{"formula": "GdDy3Ni4(1 0 -1) surface", "sg": "#6", "xc": "r²SCAN", "surface energy [J/m²]": 1.24}
{"formula": "TaMoB2(0 1 5) surface", "sg": "#38", "xc": "r²SCAN", "surface energy [J/m²]": 3.31}
{"formula": "Sc3O4", "sg": "Cmcm", "case": "(130) surface", "xc": "r²SCAN", "surface energy [J/m²]": 1.29}
{"formula": "In3SbSe3(0001) surface", "sg": "#156", "xc": "r2SCAN+rVV10", "surface energy [J/m²]": 0.13}
{"formula": "Sc2TiN3(10-12) surface", "sg": "#164", "xc": "r²SCAN", "surface energy [J/m²]": 1.39}
{"formula": "Ni2B (dinickel boride)", "sg": "#140", "case": "(1 1 1) slab, no spin", "xc": "r²SCAN", "surface energy [J/m²]": 2.59}
{"formula": "ordered AlAs0.2P0.8(1 0 0) surface", "sg": "#36", "xc": "r2SCAN+rVV10", "surface energy [J/m²]": 1.01}
{"formula": "Ag3Pb2Ge3P6(2 1 1) surface", "sg": "#217", "xc": "r²SCAN", "remark": "may be polar", "surface energy [J/m²]": 0.79}
{"formula": "TlMg7RhSn15O40(0 1 0) surface", "sg": "#6", "xc": "r²SCAN", "remark": "may be polar", "surface energy [J/m²]": 0.99}
{"formula": "RbBa6SrBi3Te3(4-3-11) surface", "sg": "#146", "xc": "r2SCAN+rVV10", "surface energy [J/m²]": 0.56}
{"formula": "zinc-blende beryllium sulphide(1 1 0) surface", "xc": "r²SCAN", "surface energy [J/m²]": 0.70}
{"formula": "Gd3Ir(1 1 1) surface", "sg": "#62", "xc": "r2SCAN+rVV10", "surface energy [J/m²]": 1.20}
{"formula": "Mo3Zn2N(1 1 0) surface", "sg": "#213", "xc": "r²SCAN", "surface energy [J/m²]": 2.27}
{"formula": "Ta2MoN5(0 2 3) surface", "sg": "#63", "xc": "r2SCAN+rVV10", "surface energy [J/m²]": 1.29}
{"formula": "FrLuO2(0001) surface", "sg": "#166", "xc": "r2SCAN+rVV10", "remark": "may be polar", "surface energy [J/m²]": 1.86}
{"formula": "Th4Ge3Bi(0 0 1) surface", "sg": "#139", "xc": "r2SCAN+rVV10", "surface energy [J/m²]": 0.99}